First-principles data

When a freestanding (110)-oriented tetragonal Hf0.5Zr0.5O2 (P42/nmc) thin film with a thickness of 6 cation layers (hkl for a 3.6 × 3.6 × 5.2 Å cell, Hf/Zr planes alternating, 1 × (O → 2 Cl) per face per 26 Å²) is calculated with LDA on r2SCAN+rVV10 geometries (remark: not checked against measurements; the film left that phase as it relaxed, and what it became depends on the search), the excess energy normalised to surface area, averaged over both sides, taking the crystal and free HCl and H2O at 0 K as zero is 0.781 J/m², the total energy referenced to the monoclinic (P21/c) bulk crystal and isolated HCl and H2O at T = 0 K is 297.6 meV per cation and the magnitude of the vacuum-level offset between the two faces is 0.10 eV.